Calculated properties

With r2SCAN meta-GGA, we obtain for orthorhombic Mg₂RhZn (Cmcm) a shear modulus of 39.7 GPa, a Young's modulus of 103 GPa, a Poisson ratio of 0.29, a density of 5.44 g/cm³, a hydrostatic bulk modulus of 82.4 GPa and a universal anisotropy index of 0.58.